Computed values

crystal  symmetry  case  functional  ionization potential [eV]
Cd2SSe  P63mc  (10-10) surface, 11.0 Å film  DFT (PBEsol)  5.6